Calculated properties

monoclinic Cu2InScO4 (P2/m, #10), constrained to the Cu2InAlO4 lattice by PBE+U → calculated smallest direct gap 1.951 eV